Computed values

Pt3PdCoNiSi3Ge3 [Pm], 1 + 1 superlattice
functional: MACE-MPA-0 (machine-learned potential)
Debye characteristic temperature from elastic data: 297.5 K